Simulation summary

HISS + one-dimensional multiphonon theory with HSE06 coupling gives a complex of C substituting for Al and an O-site vacancy in corundum (Al2O3) (net spin 1 μB at charge +2 and 0 μB at charge +1) (remark: one charge is never the lowest (negative U); a lower electronic state was found; one vibration describes it poorly; other routes probably dominate; depends on where the coupling is taken; such values missed their lab check badly, and real capture can be far faster) a direct multiphonon capture cross-section at 300 K (electron capture at charge +2) of 2.5e-22 cm². HISS + one-dimensional multiphonon theory with HSE06 coupling gives a complex of B substituting for Si and Mg substituting for Si in 4H-SiC (on the quasi-cubic site of Si and the quasi-cubic site of Si, net spin 1 μB at charge -2 and 0 μB at charge -3, in a metastable form at charge -3) (remark: the pair isn't bound at some charges; from an extrapolated curve; other routes probably dominate; such values missed their lab check badly, and real capture can be far faster) a direct multiphonon capture cross-section at 300 K (hole capture at charge -3) of 3.8e-23 cm².